DFT results

Q: What does rev-vdW-DF2 give for the band of the Si-O stretch of O bonded to Ru and Si (mixed with the bend of OH bonded to Ru and Si; one mode per cell) at the reacting site after the step O-Ru(EtCp)* + N2H4 → O-Ru(NHNH2)* + EtCpH (earlier: Ru(EtCp)(dmpd) binds at O-H and loses dmpd as Hdmpd; dmpd = 2,4-dimethylpentadienyl) on hydroxylated α-cristobalite SiO$_{2}$(101) (single silanols, 4.9 OH/nm²) (1.6 nm² supercell) (remark: not checked against measurements; the product may have lower forms)?
A: The absolute IR intensity A per cell (E-field perpendicular to the surface) is 210 km/mol.

Task: estimate the GGA-PBEsol result for the band of the Hf-Cl stretch of Cl bonded to Hf (mixed with the Hf-N stretch of NH2 bonded to Hf and Si; one mode per cell) at the reacting site after the step N-H* + HfCl4 → N-HfCl3* + HCl on amorphous Si$_{3}$N$_{4}$ surface terminated with 4.3 NH$_{2}$ and 4.3 NH groups per nm² (1.2 nm² supercell) (remark: not checked against measurements; one small patch, and a learned potential made the glass; the product may have lower forms; less sure, as it couples to atoms that were held; rough, from few k-points).
Answer: IR intensity per cell summed over both in-plane directions 4.9 km/mol

Q: What does rev-vdW-DF2 give for the band of the Al-O stretch of OH bonded to two Al (mixed with the Al-O stretch of OH bonded to two Al and Ru; one mode per cell) at the reacting site after the step O-H* + Ru(EtCp)2 → O-Ru(EtCp)* + EtCpH on hydroxylated α-Al2O3(0001), with 15.3 bridging OH per nm² (1.4 nm² cell) (remark: not checked against measurements; the product may have lower forms; less sure, as it couples to atoms that were held)?
A: The absolute IR intensity A per cell (E-field perpendicular to the surface) is 0.3 km/mol.

Task: estimate the GGA-PBEsol result for the band of the bend of SiH bonded to three Si (4 modes per cell) at the reacting site before the step H* + H* → H2(g) (at the two atoms of one dimer (Si-H and Si-H)) on otherwise bare Si(001)-2×1 (2.4 nm² supercell) (remark: not checked against measurements).
Answer: absolute IR intensity A per cell (E-field perpendicular to the surface) 0.2 km/mol

Q: What does GGA-PBEsol give for the band of the O-H stretch of hydrogen-bonded OH bonded to two Zn (the higher in wavenumber of 2 such; one mode per cell) at the reacting site after the step O-MoO2Cl* + H2O → O-MoO2(OH)* + HCl (earlier: MoO2Cl2 binds at O-H and loses Cl as HCl) on amorphous InGaZnO4 with 6.9 OH per nm² (1.2 nm² cell) (remark: not checked against measurements; one small patch, and a learned potential made the glass; the product may have lower forms; rough, from few k-points)?
A: The IR intensity per cell summed over both in-plane directions is 340 km/mol.